DFT results

Compound; Space group; Theory; Result
KCr15S24; P2/m; DFT-r2SCAN; "mean specific surface energy of the Wulff polyhedron 0.21 J/m2; surface area fraction of the dominant form on the equilibrium crystal shape 75 %; flatness of the Wulff construction 5.1; elongation of the Wulff shape 1.5; 5 nm particle formation energy -0.949 eV atom⁻¹"
tetragonal ZrSiSe; P4/nmm, #129; DFT-r2SCAN; "mean specific surface energy of the Wulff polyhedron 0.38 J/m2; surface area fraction of the dominant form on the equilibrium crystal shape 81 %; flatness of the Wulff construction 8.72; elongation of the Wulff shape 1; Wadell sphericity of the Wulff polyhedron 0.48"